Calculated properties

1. Sn4Te4SeS in P2/m: HSE06 hybrid DFT (remark: doubtful: it includes the strain energy of another functional's geometry) formation energy -0.22 eV per atom
2. AuCuZnAl in F-43m: DFT (PBEsol) formation energy -0.22 eV per atom
3. RbNiPF6 in P3: r2SCAN meta-GGA formation energy -2.36 eV per atom
4. CsSrP in P4/nmm: SCAN formation energy -0.91 eV per atom
5. V5RhAl2 in P-4m2: MACE-MPA-0 (machine-learned potential) formation energy -0.30 eV per atom
6. Ge2Pb5C in Pmm2: r2SCAN meta-GGA formation energy 0.41 eV per atom
7. Rb2InScS4 in P2/m: SevenNet-l3i5 (machine-learned potential) formation energy -1.29 eV per atom
8. Al2ZrTi in P4mm: PET-OMAD-S (machine-learned potential) formation energy -0.19 eV per atom